Calculated properties

the aqueous conversion of [Mn(NH2OH)(H2O)5]²⁺ (octahedral, sextet, ligand bound by 1 O on N, protonated at amine N) to [Mn(NH2OH)(H2O)5]²⁺ (octahedral, sextet, ligand bound by 1 amine N, protonated at O on N), ligand, in any protonation state: hydroxylamine / ωB97M-V/SMD//B3LYP-D4 with 12 explicit outer waters and a learned potential's vibrations (remark: not checked against measurements; unsure by about 10 kJ/mol) / standard Gibbs free energy change at 25 °C 11.0 kJ/mol
aqueous conversion of [Hf(HPO4)(OH)2(H2O)3] (pentagonal bipyramidal, singlet, ligand bound by 2 phosphoryl O, protonated at phosphoryl O) to [Hf(H2PO4)(OH)3(H2O)2] (octahedral, singlet, ligand bound by 1 phosphoryl O, protonated at phosphoryl O ×2), balanced by liquid water; ligand, in any protonation state: phosphate / PBE0-D3(BJ)/SMD//B3LYP-D4 with no outer waters (remark: not checked against measurements) / standard Gibbs free energy change at 25 °C -6.6 kJ/mol
aqueous conversion of C10H14N2O8²⁻ (singlet, protonated at amine N ×2) to C10H14N2O8²⁻ (singlet, closed by a hydrogen bond from an acidic OH to another of its oxygens, protonated at amine N and carboxyl O), ligand, in any protonation state: ethylenediaminetetraacetate / r²SCAN-D4/SMD//B3LYP-D4 with no outer waters (remark: not checked against measurements) / standard Gibbs free energy change at 25 °C 11.9 kJ/mol
the aqueous conversion of [Cu(C2H7NO)(OH)(H2O)2]⁺ (square pyramidal, doublet, ligand bound by 1 alcohol OH and 1 amine N, protonated at coordinated alcohol O) to [Cu(C2H6NO)(H2O)3]⁺ (square pyramidal, doublet, ligand bound by 1 alcohol O and 1 amine N), balanced by liquid water; ligand, in any protonation state: ethanolamine / LC-ωPBE-D3(BJ)/SMD//B3LYP-D4 with no outer waters (remark: not checked against measurements) / standard Gibbs free energy change at 25 °C -2.3 kJ/mol
aqueous conversion of [PbCl(H2O)3]⁺ (distorted seesaw, singlet) to [PbCl(H2O)4]⁺ (square pyramidal, singlet), H₂O(l) used to balance the equation / r²SCAN-D4/SMD//B3LYP-D4 with no outer waters (remark: not checked against measurements) / standard Gibbs free energy change at 25 °C 5.3 kJ/mol
the aqueous conversion of [Ce(NH3)(OH)(H2O)7]³⁺ (capped square antiprismatic, singlet) to [Ce(NH3)(OH)(H2O)6]³⁺ (dodecahedral, singlet), balanced by liquid water / ωB97M-V/SMD//B3LYP-D4 with 12 explicit outer waters and a learned potential's vibrations (remark: not checked against measurements; unsure by about 10 kJ/mol) / standard Gibbs free energy change at 25 °C 28.0 kJ/mol
aqueous conversion of [TiO(C4H6O6)(H2O)4]²⁺ (distorted octahedral, singlet, ligand bound by 1 carboxyl O, protonated at alcohol O ×2 and carboxyl O ×2) to [Ti(C4H5O6)(OH)(H2O)3]²⁺ (octahedral, singlet, ligand bound by 1 alcohol O and 1 carboxyl O, protonated at alcohol O and carboxyl O ×2), balanced by liquid water; ligand, in any protonation state: L-tartrate / r²SCAN-D4/SMD//B3LYP-D4 with no outer waters (remark: not checked against measurements) / standard Gibbs free energy change at 25 °C -22.2 kJ/mol
aqueous conversion of [Fe(C3H4N2)(H2O)5]²⁺ (octahedral, quintet, ligand bound by 1 ring N, protonated at ring N) to [Fe(C3H4N2)(H2O)4]²⁺ (trigonal bipyramidal, quintet, ligand bound by 1 ring N, protonated at ring N), balanced by liquid water; ligand, in any protonation state: imidazole / r²SCAN-D4/SMD//B3LYP-D4 with no outer waters (remark: not checked against measurements) / standard Gibbs free energy change at 25 °C 9.7 kJ/mol